Formula & Symmetry & System & Method & Remark & Density of states within about 0.2 eV of the Fermi level [states/eV per atom] \\
\hline
Ge7C & Cm & - & GFN1-xTB (tight binding) & - & 0.150 \\
HfVCN & P-6m2 & in the unit cell of HfNbCN & r2SCAN & doubtful: the average over energy may be far from the value at the Fermi level itself, and can even change the other way & 0.218 \\